Compound & Case & Functional & Remark & ν̃_harm [cm^-1] \\
\hline
OH-terminated amorphous SiO$_{2}$ (4.1 OH nm⁻²) & band of the O-H stretch of hydrogen-bonded OH bonded to Si (the lower in wavenumber of 2 such; one mode per cell) at the reacting site before the step O-H* + SiMe3(NC4H8) → O-SiMe2(NC4H8)* + CH4, 1.5 nm² supercell & PBEsol & such values missed their lab check in r2SCAN+rVV10; one small patch, and a learned potential made the glass & 3269 \\